DFT results

* MgAg2Zn (Fm-3m), point defect Pb_Mg, 1 in 8: HSE12 density of states within about 0.4 eV of the Fermi energy 0.205 states/eV per atom
* CaY3 (P-6m2): HSE06 density of states within about 0.4 eV of the Fermi energy 1.284 states/eV per atom
* BaAuZn2Si (I4mm), point defect Al_Zn, 1 in 10: r2SCAN density of states within about 0.4 eV of the Fermi energy 0.358 states/eV per atom
* NiAl12 (Im-3), point defect Vac_Ni×, 52-atom cell: LDA density of states within about 0.4 eV of the Fermi energy 0.393 states/eV per atom
* GaSn15Si12Ge20 (P1): SCAN density of states within about 0.4 eV of the Fermi energy 0.097 states/eV per atom
* ZrNbCu2Si4 (P4mm), point defect Ti_Zr, 1 in 4: r2SCAN density of states within about 0.4 eV of the Fermi energy 0.211 states/eV per atom
* Cu2Al3 (P-3m1), Ga substituting for Cu, 1 in 12: PBEsol density of states within about 0.4 eV of the Fermi energy 0.300 states/eV per atom
* MgLa2Zn (P4/mmm), point defect Zr_La, 1 in 16: HSE12s density of states within about 0.4 eV of the Fermi energy 0.817 states/eV per atom
* LaZnRhGe2 (I-4m2): HSE06 density of states within about 0.4 eV of the Fermi energy 0.389 states/eV per atom
* Y5SnSi2 (I4/mcm), point defect Vac_Si×, 32-atom cell: r2SCAN density of states within about 0.4 eV of the Fermi energy 0.954 states/eV per atom
* YPt2Ge (P6_3/mmc), point defect Ge_Y×, 32-atom cell: HSE06 density of states within about 0.4 eV of the Fermi energy 0.282 states/eV per atom
* CuAlGe (F-43m), point defect Al_i×, 24-atom cell: rSCAN density of states within about 0.4 eV of the Fermi energy 0.265 states/eV per atom
* Ca3YAl8 (P3m1), point defect Ti_Ca (next to 12 Al and 4 Ca), 1 in 9: r2SCAN density of states within about 0.4 eV of the Fermi energy 0.506 states/eV per atom
* Ag3SbTe4 (C2/m), Bi substituting for Te (next to 4 Ag and 2 Sb), 1 in 12: LDA density of states within about 0.4 eV of the Fermi energy 0.435 states/eV per atom
* Co4InS8 (F-43m): r2SCAN+rVV10 density of states within about 0.4 eV of the Fermi energy 0.648 states/eV per atom
* Y4AuAsSe2 (P2/m), neutral Y vacancy (next to 2 As, 1 Au and 3 Se), 32-atom cell: r2SCAN density of states within about 0.4 eV of the Fermi energy 0.540 states/eV per atom